DFT results

According to RPBE on rescaled r2SCAN geometries, an added fluorine atom in amorphous Ru50Ta50 (in one cell, at the highest saddle of the easiest endless path, with nearby atoms Ta 2.09, Ta 2.18, Ta 2.18, Ru 2.20 Å away, without zero-point energy) (remark: not checked against measurements; for H in metallic glasses such barriers are mostly above the measured ones; a learned potential made the glass) has an activation energy of permeability (per atom, from F2 gas) of 0.28 eV and an energy barrier to diffusion E_diff of 1.64 eV.
At the PBEsol on rescaled r2SCAN geometries level, an added hydrogen atom in amorphous Ti60Ni40 (in one cell, at the highest saddle of the easiest endless path, with nearby atoms Ni 1.59, Ti 1.87, Ti 1.97, Ti 1.97 Å away, without zero-point energy) (remark: the same calculation in r2SCAN missed its lab check on diffusion barriers; for H in metallic glasses such barriers are mostly above the measured ones; a learned potential made the glass) shows an activation energy of permeability (per atom, from H2 gas) of -0.25 eV and an energy barrier to diffusion E_diff of 0.59 eV.